| Crystal | Case | Method | Remark | QTAIM charge of the reacting N atom at the transition state [e] | QTAIM charge of the reacting H atom at the transition state [e] | QTAIM charge of the reacting Mo atom at the transition state [e] | QTAIM charge of the reacting O atom at the transition state [e] |
|---|---|---|---|---|---|---|---|
| amorphous Si3N4, surface groups: 4.3 NH2/nm² + 4.3 NH/nm² | reaction N-H* + MoO2(acac)2 → N-MoO2(acac)* + Hacac (MoO2(acac)2 = bis(acetylacetonato)dioxomolybdenum) at a full inhibitor layer of acetic acid (bound by AcOH + NH2* → C2H3O2* + NH3; 4.3 per nm²), less one molecule per cell,, supercell area of 1.16 nm² | r²SCAN+rVV10 | one patch of a glass that a learned potential made; the slab has a lower form | -1.99 | 0.58 | 2.71 | -1.23 |